Simulation summary

Calculations on polar orthorhombic (Pca21) Hf0.5Zr0.5O2 with Ti on 6.25% of the cation sites (εxx = εyy = -3% referred to the polar phase's (001) plane, this phase's own lowest-energy orientation, one SQS realization, Hf15Zr15Ti2O64) with r2SCAN+rVV10 yield a Ti effective coordination number of 6.0, an average bond length of Ti of 2.012 Å, a Hf effective coordination number of 6.7, an average bond length of Hf of 2.122 Å, a Zr effective coordination number of 6.7 and an average bond length of Zr of 2.135 Å.